Formula & Symmetry & System & Method & Remark & Result \\
\hline
amorphous SiO2 with 4.1×10¹⁴ OH/cm² & - & reaction O-H* + MoCl5 → O-MoCl4* + HCl at a full inhibitor layer of acetic acid (bound by AcOH + OH* → C2H3O2* + H2O; 3.4 per nm²), supercell area of 1.45 nm² & r2SCAN+rVV10 & not checked against measurements; one patch of a glass that a learned potential made; the slab has a lower form & transition-state energy (relative to the separated reactants) 1.33 eV; activation barrier (from the adsorbed state) 2.51 eV; shift of the transition-state energy by the inhibitor (inhibited less uninhibited surface, each at its best site) 1.74 eV; reaction energy (from the separated reactants to the adsorbed products) -0.06 eV; reaction energy (from the separated reactants to the separated products) 0.45 eV \\
an N vacancy with added O near the interface of SiO2 on the polar faces of GaN & - & 1.3 Å into the GaN from interface 1, the Ga face, (0001), of GaN against SiO2 & HISS & one site in one model; the defect moves or rebonds away from this site; includes a wider rearrangement of the stack; its rebonding leaves an atom further out short of a bond; not checked against measurements & binding energy (positive if bound) relative to a free O atom (Fermi level at the VBM of GaN) 2.58 eV; binding energy (positive if bound) relative to a free O atom (Fermi level at mid-gap of GaN) 6.64 eV \\
hydroxylated cubic bixbyite Y2O3(111) (initial bridging OH density 3.1 nm⁻²) at an adsorbed HF coverage of 3.1 nm⁻² & - & reaction HF(g) → HF(surface, split or whole), cell area 1.94 nm² & rev-vdW-DF2//r2SCAN+rVV10 & not checked against measurements; a rebuilt layer, which a real surface needn't reach & mean reaction energy (from zero up to this coverage) -2.10 eV; mean reaction energy (from 2.1 per nm² up to this coverage) -1.97 eV \\
gas-phase reaction SiCl3(OiPr) → SiCl3 + OiPr & - & - & ωB97M-V//PBE0-D3(BJ) & not checked against measurements & bond dissociation enthalpy at 298 K 500.2 kJ/mol; Gibbs energy of reaction at 298 K and 1 bar 444 kJ/mol; Gibbs energy of reaction at 500 K and 1 bar 404 kJ/mol; Gibbs energy of reaction at 700 K and 1 bar 363 kJ/mol \\
layered hexagonal phase of Al0.83Sc0.17N with a lutetium cation fraction of 2.08%, constrained to stay flat & - & fully relaxed Al39Sc8LuN48 supercell, one special quasi-random structure & r2SCAN+rVV10 & - & effective coordination number of Al 4.6; mean bond length of Al 1.965 Å; effective coordination number of Lu 4.8; mean bond length of Lu 2.139 Å; effective coordination number of Sc 4.9; mean bond length of Sc 2.092 Å \\
gas-phase ion-pair formation e⁻ + WO(OMe)2 → WO(OMe)⁻ + OCH3⁺ (rearranged) + e⁻ & - & - & CCSD(T)//ωB97X-D3(BJ) & not checked against measurements; a ground state's spin is unsure & thermochemical threshold energy at 0 K 10.68 eV \\
amorphous 4:2:3 indium-gallium-zinc oxide & - & O atom (bonded to 4 In; 3.86 Å from the defect) at an O vacancy (charge +2; the missing O was bonded to 2 In and 1 Zn; nearest metals Zn at 2.0 Å, In at 2.4 Å, In at 2.6 Å, In at 3.1 Å and Zn at 3.1 Å) & r²SCAN & such values missed their lab check; a learned potential made the glass & quadrupole coupling C_Q of ¹⁷O -2.72 MHz; field-gradient asymmetry η 0.30 \\
gaseous ethylbenzene (PhEt) & - & C atom (bonded to H and 2 C; the 3rd highest in binding energy of 3 such; one of 2 alike), isolated molecule & r2SCAN on r2SCAN+rVV10 geometries & - & Bader charge of C (ground state) 0.00 e; Bader charge of C (with the core hole, counting its charge) -1.23 e \\
amorphous In-Ga-Zn oxide (In:Ga:Zn = 3:1:2) & - & O atom (neighbours In at 2.06 Å (which has 4 O), In at 2.07 Å (5 O), In at 2.17 Å (5 O); 2.08 Å from the defect) at an O vacancy (charge +2; the missing O was bonded to 2 In and 1 Ga; nearest metals In at 2.3 Å, In at 2.4 Å, Ga at 2.6 Å, Zn at 3.4 Å and Ga at 3.5 Å), 1 eV broadening, energy scale calibrated to ZnO's measured peak & r2SCAN with half a core hole & such values missed their lab check; a learned potential made the glass & onset of the O K-edge absorption (where the cross-section reaches 0.25 Mb) 530.36 eV; centroid of the O K-edge absorption (over 528 to 548 eV) 538.35 eV; peak energy of the O K-edge absorption (1st of 3 peaks) 533.4 eV; peak energy of the O K-edge absorption (2nd of 3 peaks) 536.0 eV; peak energy of the O K-edge absorption (3rd of 3 peaks) 540.7 eV \\
model native oxide of W: a-WO3, 4.1 OH nm⁻² & - & reaction O-[C3H9Si]* + Ru(EtCp)2 → O-Ru(EtCp)* + [C3H9Si]EtCp (Ru(EtCp)2 = bis(ethylcyclopentadienyl)ruthenium) at a full inhibitor layer of (dimethylamino)trimethylsilane (bound by SiMe3(NMe2) + H* → SiC3H9* + C2H7N; 2.7 per nm²), less one molecule per cell,, surface cell area 1.46 nm², p = 10 Pa & transition-state theory on HSE06-D3(BJ)//r2SCAN+rVV10 & not checked against measurements; from a constrained structure, not a true saddle; one patch of a glass that a learned potential made; with estimated vibrations & log10 of the rate constant of the reaction from the adsorbed state in s⁻¹ (250 °C) -44.1 \\
free-standing (100) slab of polar orthorhombic (Pca21) Hf0.5Zr0.5O2 with 6 cation layers & - & polar c axis, alternating Hf and Zr planes, relaxed in-plane lattice parameters, as-cut areas used, clean surfaces labeled by the as-cut polarization & r2SCAN on r2SCAN+rVV10 geometries & not checked against measurements & energy of the crystal that it was cut from relative to the bulk monoclinic (P21/c) phase 54.6 meV per cation \\
zinc-blende InP & No. 216 & substitutional oxygen impurity at the phosphorus site adjacent to the hydrogen interstitial, charge +2, atom: In with 1 O at 2.29 Å and 3 P at 2.53 to 2.56 Å, 2.3 Å from the defect & PBEsol ΔSCF on r2SCAN geometries & such values missed their lab check, which had only other elements; one k-point can split like atoms by about 0.3 eV & core-level In 3d binding-energy shift (relative to the perfect crystal) 0.75 eV \\
bare AlN(10-10) surface & - & C atom (in C5H7O2; bonded to O and 2 C, and to N of the surface) of reacted acetylacetone (enol) (split into C5H7O2 (on Al and N) and H (on N)), coverage 1.08 × 10¹⁴ cm⁻² & HSE06 ΔSCF on r2SCAN+rVV10 geometries & not checked against measurements; other products may be lower & core-level C 1s binding-energy shift (relative to C bonded to O and 2 C in gaseous Hacac, 1.25, 1.43 and 1.50 Å from its heavy neighbours) -1.45 eV \\
scission of chemisorbed SiF2I into adsorbed SiF2 and adsorbed I on CsCl-type RuSi(110) with Ru/Si termination & - & - & harmonic transition-state theory on RPBE//rev-vdW-DF2 & - & log10 of the forward rate constant in s⁻¹ (200 °C) 9.8; log10 of the forward rate constant in s⁻¹ (300 °C) 10.3; log10 of the forward rate constant in s⁻¹ (400 °C) 10.7; log10 of the backward rate constant in s⁻¹ (300 °C, per site at unit coverages) 9.6 \\
CH3C(CH2)(CH3)N* → CH3C(CH2)CH3* + N* on the Si-terminated TaSi2(10-12) surface & - & - & harmonic transition-state theory on r2SCAN+rVV10//rev-vdW-DF2 & the same calculation in rev-vdW-DF2 missed its lab check on barriers; the surface itself rearranges; the barrier may be far too high, as the path may not begin at the reactant's lowest pose & log10 of the forward rate constant in s⁻¹ (200 °C) 4.7; log10 of the forward rate constant in s⁻¹ (300 °C) 6.3; log10 of the forward rate constant in s⁻¹ (400 °C) 7.5; log10 of the backward rate constant in s⁻¹ (300 °C, per site at unit coverages) 7.8 \\
solid Zr(C7H7)2Cl2 (C7H7 has SMILES C=Cc1cc[cH-]c1) & - & crystal of discrete molecules packed in C2/c, 2 f.u. in the primitive cell & rev-vdW-DF2 & this method missed its lab check on differences between like compounds & change in zero-point energy on sublimation -3.0 kJ/mol \\